Calculated properties

Fe2Ga2S5 [#194] was studied in PBEsol+DMFT, where its largest lasting magnetic moment of any d shell in the paramagnetic regime equals 0.708 Bohr magnetons, its max. instantaneous d moment equals 1.720 Bohr magnetons and its ratio of the quasiparticle effective mass to the band mass equals 1.880.